RPA@PBEsol run on cobalt monosilicide (CoSi) (space group P6₃/mmc, hexagonal) (remark: doubtful: it includes the strain energy of another functional's geometry) finished: ΔE (vs. P213 phase) = 272.4 meV per atom